{"compound": "W(110) (clean surface)", "system": "(dimethylamino)dimethyl(3,3,3-trifluoropropyl)silane adsorbed, 1.13 nm² supercell, gas pressure 10 Pa", "method": "transition-state theory on optB88-vdW//r²SCAN+rVV10", "remark": "not checked against measurements", "lg θ_eq for molecular adsorption at 250 °C, with no reactions considered": -3.7}
{"compound": "Cu(111) (clean surface)", "system": "reaction [C2H3O2]* + HfCp2Cl2 → Cl* + [C2H3O2]Hf(C5H5)2Cl* (HfCp2Cl2 = dichlorobis(cyclopentadienyl)hafnium) at a full inhibitor layer of acetic acid (bound by AcOH → C2H3O2* + ½ H2; 6.7 per nm²), less one molecule per cell,, 1.48 nm² supercell, gas pressure 10 Pa", "method": "transition-state theory on optB88-vdW//r²SCAN+rVV10", "remark": "not checked against measurements; with estimated vibrations", "activation energy of the reaction from the adsorbed state, from the local Arrhenius slope at 250 °C [eV]": 1.14, "lg(k/s⁻¹) for the reaction starting from the adsorbed state, 250 °C": 1.6, "log10(k_−1/s⁻¹) for the reverse step at 250 °C": -2.9, "lg of the reactive collision probability at the surface at 250 °C": -9.7}
{"compound": "gaseous WH3", "system": "name: tungsten trihydride", "method": "binary-encounter-Bethe (BEB) theory on Hartree-Fock orbitals with an ωB97M-V threshold", "remark": "not checked against measurements; Hartree-Fock's electronic state may differ from DFT's", "total electron impact ionisation cross-section at 70 eV [Å²]": 7.01, "total electron impact ionisation cross-section at 100 eV [Å²]": 6.61, "total electron impact ionisation cross-section at 200 eV [Å²]": 5.07, "total electron impact ionisation cross-section at 500 eV [Å²]": 2.91, "total electron impact ionisation cross-section at 1000 eV [Å²]": 1.75}
{"compound": "the reaction cyclo[CH(SiCl2)CHCHCHCH]* → cyclo[CH(SiCl)CHCHCHCH]* + Cl* on Si-terminated tetragonal MoSi2(112)", "method": "optB88-vdW//rev-vdW-DF2", "remark": "not checked against measurements; the surface itself rearranges", "energy of reaction with all species adsorbed separately [eV]": -0.07}
{"compound": "interstitial Mo in a-SiN:H with 20 at.% H", "system": "charge state +1, averaged over cells", "method": "HSE06 on r²SCAN geometries", "remark": "not checked against measurements; the glass is a bond-switching model; an electronic state is unsure; a lower path may be missing; a saddle is unconfirmed", "migration energy barrier to a distance of 10 Å, referenced to the lowest site [eV]": 2.89}
{"compound": "gallium zinc oxide (amorphous, 1 Ga per 1 Zn)", "system": "Zn atom (bonded to 3 O; to 4 O without the defect; 2.94 Å from the defect) at an O vacancy holding two H (charge +2; as one H on metal and a hydroxyl; the missing O was bonded to 2 Ga and 2 Zn; nearest metals Ga at 1.8 Å, Zn at 2.6 Å, Zn at 2.9 Å, Ga at 3.0 Å and Zn at 3.1 Å)", "method": "r2SCAN", "remark": "not checked against measurements; a learned potential made the glass; without the cell's charged background, about 0.2 eV higher per unit of positive charge; with the core hole its sign may differ", "initial-state Zn 1s binding energy relative to the average for zinc in the defect-free film [eV]": 1.19, "initial-state contribution to the Zn 1s binding energy shift, referenced to the same atom with no defect present [eV]": 0.90}
{"compound": "gas-phase reaction InCl2(OCH2CF3) → InCl2 + OCH2CF3", "method": "PBE0-D3(BJ)", "In-O internuclear distance to the outgoing ligand in the undissociated reactant [Å]": 1.993, "summed Wiberg-Mayer bond order to the departing ligand": 0.68, "relaxed bond stiffness (inverse compliance) of the bond being cleaved [N/m]": 267, "q_Bader(LG), reactant (LG = leaving group) [e]": -0.63, "electronic bond dissociation energy without fragment relaxation [kJ/mol]": 306}
{"compound": "Ag5Pb2O6", "space_group": "P-31m", "system": "relaxed using the r2SCAN functional", "method": "r²SCAN+SOC", "ballistic conductance per unit area across the (0001) plane [×10¹⁵ S/m²]": 0.125, "ballistic conductance per unit area across the (10-10) plane [×10¹⁵ S/m²]": 0.170, "ballistic conductance per unit area across the (11-20) plane [×10¹⁵ S/m²]": 0.169, "ballistic conductance per unit area across the (10-11) plane [×10¹⁵ S/m²]": 0.145}
{"compound": "Si(100)-(2×1):H with one H on each dimer atom", "system": "etch step (*Si)2SiF2 + H2O(g) → (*Si)SiF2(OH) + *SiH (H2O breaking the Si-Si back bond; once the site has reacted with 1 HF), lateral cell area of 1.18 nm²", "method": "RPBE//r²SCAN+rVV10", "remark": "not checked against measurements", "E_ads of the reactant prior to reaction (more negative = stronger binding) [eV]": 0.17, "product energy with respect to the separated reactants [eV]": -0.26}
{"compound": "HF surface species on an WSi2(112) slab (tetragonal, Si-terminated)", "method": "detailed balance with unit sticking on RPBE//rev-vdW-DF2", "remark": "the same calculation in rev-vdW-DF2 missed its lab check on binding energies", "common logarithm of the desorption rate coefficient k_des in s⁻¹ at 200 °C": 13.4, "common logarithm of the desorption rate coefficient k_des in s⁻¹ at 300 °C": 13.4, "common logarithm of the desorption rate coefficient k_des in s⁻¹ at 400 °C": 13.4}
{"compound": "the aqueous conversion of [Ga(C6H4NO2)(H2O)4]²⁺ (octahedral, singlet, ligand bound by 1 carboxyl O and 1 ring N) to [Ga(C6H5NO2)(OH)(H2O)4]²⁺ (octahedral, singlet, ligand bound by 1 carboxyl O, protonated at ring N)", "system": "balanced by liquid water; ligand, in any protonation state: picolinate", "method": "ωB97M-V/SMD//B3LYP-D4 with no outer waters", "remark": "not checked against measurements", "standard Gibbs free energy change at 25 °C [kJ/mol]": 23.9}
{"compound": "methylated a-SiO2 slab modeling SiOCH, bearing 2.8 Si-CH3 groups and 1.4 OH groups per nm²", "system": "reaction [C4H10O3Si]H* + Ru(EtCp)2 → [C4H10O3Si]Ru(EtCp)* + EtCpH (Ru(EtCp)2 = bis(ethylcyclopentadienyl)ruthenium) at a full inhibitor layer of butyltrihydroxysilane (bound by Si(nBu)(OH)3 → SiC4H11O3* + H*; 2.8 per nm²), less one molecule per cell,, lateral cell area: 1.45 nm²", "method": "HSE06-D3(BJ)//r²SCAN+rVV10", "remark": "not checked against measurements; an unconfirmed saddle; one patch of a glass that a learned potential made; the slab may have a lower form", "E_TS − E(separated reactants) [eV]": 1.18, "activation barrier from the adsorbed state [eV]": 2.14}
{"compound": "amorphous Ga-Zn oxide (Ga:Zn = 1:5)", "system": "Zn atom (bonded to 3 O; to 4 O without the defect; 1.57 Å from the defect) at an O vacancy (charge 0; the missing O was bonded to 1 Ga and 3 Zn; nearest metals Zn at 1.3 Å, Zn at 1.6 Å, Zn at 1.8 Å, Ga at 2.3 Å and Zn at 3.3 Å)", "method": "HSE06 on r²SCAN geometries", "remark": "such values missed their lab check; a learned potential made the glass", "⁶⁷Zn C_Q [MHz]": 10.9}
{"compound": "Al on the Ru site at the coincidence interface between RuAl(110) and Si-terminated 3C-SiC(111)", "system": "one antisite in an interface area of 1.64 nm², surface-cell ratio 13:20, relative rotation 16.1°, mismatch accommodated in SiC (0.8%, -1.3%)", "method": "RPBE", "remark": "not checked against measurements; an idealized interface, with no sites tried inside the SiC", "E_seg at the most stable segregation site, relative to a substitutional site in bulk RuAl (negative if bound) [eV]": -0.50}
{"compound": "Cl-covered Ir(111) at a coverage of 3.9 Cl atoms/nm², starting from the clean surface", "system": "reaction 1/2 Cl2(g) → Cl(surface), lateral cell area of 0.76 nm²", "method": "r²SCAN+rVV10", "remark": "this method missed its lab check", "ΔE_r averaged over coverage from 0 to this value [eV]": -1.99, "coverage-averaged reaction energy, 1.3 nm⁻² → this coverage [eV]": -1.96}
{"compound": "AlN(0001), with NH2 on three in four of the top Al atoms and NH3 on the rest, carrying the product of N-H* + MoF6 → N-MoF5* + HF", "system": "reaction MoF5* + H2 → MoHF4* + HF, 1.00 nm² cell", "method": "optB88-vdW//r²SCAN+rVV10", "remark": "not checked against measurements; the adsorbed by-product has given its proton to another atom; the polar slab has an unscreened field; the precursor's own reaction is doubtful; the reference surface relaxed to a lower form", "ΔE, separated reactants → adsorbed products [eV]": 0.87, "reaction energy for desorption of the gaseous product [eV]": 0.24}